| Compound | Symmetry | Functional | Result |
|---|---|---|---|
| UNpO4 | R-3m, rhombohedral | DFT-HSE06 | calculated direct band gap 1.89 eV |
| LiGdRhSb | F-43m, cubic | DFT-HSE06 | calculated direct band gap 1.31 eV; calculated Eg^SOC 1.02 eV |